Calculated properties

Compound  Case  Theory  Remark  Lowest segregation energy relative to an interstitial site in bulk CuAl2 (negative = favored) [eV]
interstitial H at the Σ5 (310)[001] symmetric tilt grain boundary in θ-CuAl2  one solute atom per 0.91 nm²  DFT-PBEsol  not checked against measurements  0.00